DFT results

formula & method & remark & per-path rate constant for adatom hopping on the terrace at 250 °C [s⁻¹] & per-path rate constant for adatom hopping on the terrace at 400 °C [s⁻¹] \\
\hline
a single Al adatom at a B step (with a triangular microfacet) of Au(111) & transition-state theory on r2SCAN+rVV10 & this method missed its lab check on barriers; the adatom is metastable, as it's lower once it enters or rearranges the surface; only a scale, as the barrier is under 3 kT & 4e+11 & 6.5e+11 \\